Calculated properties

C8H6N2S6 (P21/c, no. 14) (pressurized to 1 GPa) was studied in rVV10, where its calculated band gap equals 0.33 eV. Rh4CoSi2 (rhodium cobalt silicide) (R-3m, no. 166) (↑↑↓) was studied in HSE12s, where its calculated band gap equals 0.00 eV. Within DFT-PBEsol, Eu2Au10AlGa (P-4m2) (on the lattice of Ca2Au10AlGa) is found to have a calculated band gap of 0.00 eV. intermetallic ZrZn2Ga (P63/mmc, no. 194) (same cell size and shape as ZrCu2Ga) was studied in DFT-PBEsol, where its calculated band gap equals 0.00 eV. Ba3PbO4 (barium lead oxide) (Cmmm, no. 65) was studied in DFT (LDA), where its calculated band gap equals 2.00 eV. SbOCl (P4/nmm) was studied in sX-LDA, where its calculated band gap equals 2.34 eV. Sr2NiO3F (P4/nmm, no. 129) was studied in optB86b-vdW, where its calculated band gap equals 0.00 eV. Tl3SbBr6 (Fm-3m, no. 225) (same cell size and shape as Cs3SbBr6) was studied in revTPSS, where its calculated band gap equals 1.84 eV. Within GW (G0W0 from r2SCAN), Cd5OTe4 (I-4m2, no. 119) (uniaxial ε_[001] = -3.6%, ε_⊥ = 0) is found to have a calculated band gap of 1.48 eV. Within DFT-HSE06, MgSiO3 (magnesium metasilicate) (P21/c, no. 14) (+1% equibiaxial strain in (100)) is found to have a calculated band gap of 6.69 eV. In the lab, unstrained MgSiO3 (enstatite, Pbca) shows a band gap of 8.8 eV (300 K, normal-incidence specular reflectance). Within HSE12s, La3FeGaS7 (lanthanum iron gallium sulfide) (P63, no. 173) (FM ordering) is found to have a calculated band gap of 3.33 eV. Sn2Ge2SeSTe2 (Pm, no. 6) (pressurized to 1 GPa) was studied in TM, where its calculated band gap equals 0.23 eV. intermetallic Ti4Mo3 (Cm, no. 8) (pressurized to 5 GPa) was studied in DFT-HSE06, where its calculated band gap equals 0.00 eV. Within AM05, ZrCo3Ge2Si2 (Pm, no. 6) is found to have a calculated band gap of 0.00 eV. Within optB88-vdW, Rb2MoOCl5 (I4mm, no. 107) is found to have a calculated band gap of 0.60 eV. SrZrO3 (SZO) (R-3c, no. 167) was studied in WC, where its calculated band gap equals 3.64 eV. In2TiN3 (Cmmm) was studied in WC, where its calculated band gap equals 0.00 eV. CdHg3S4 (cadmium mercury sulfide) (R3m, no. 160) (+2.4% uniaxial strain parallel to [11-20]) was studied in DFT-PBEsol, where its calculated band gap equals 0.00 eV. Within rev-vdW-DF2, SnGeO2 (Pc, no. 7) (-0.5% equibiaxial strain in (010)) is found to have a calculated band gap of 1.83 eV. NbPdNi2Si4 (Pm) was studied in DFT-HSE06, where its calculated band gap equals 0.00 eV. Within DFT-r2SCAN, Ta2O5 (Pmmn) (+1% uniaxial strain along [100], other dimensions held) is found to have a calculated band gap of 2.61 eV. Experimentally, unstrained Ta2O5 (phase not stated) has a band gap of 3.9 eV. Within DFT-HSE06, Eu2STe (P4/mmm, no. 123) is found to have a calculated band gap of 0.00 eV. Within DFT-PBEsol, CdZn4SeTe4 (Cm, no. 8) (strained +1.2% in shear between [0001] and [1-100]) (remark: doubtful: it relaxed to a cell whose proportions differ from the given one's by over 8%) is found to have a calculated band gap of 0.33 eV. Mo2MnS2Se4 (P3m1, no. 156) was studied in DFT-HSE06 (remark: not the ground state), where its calculated band gap equals 0.00 eV.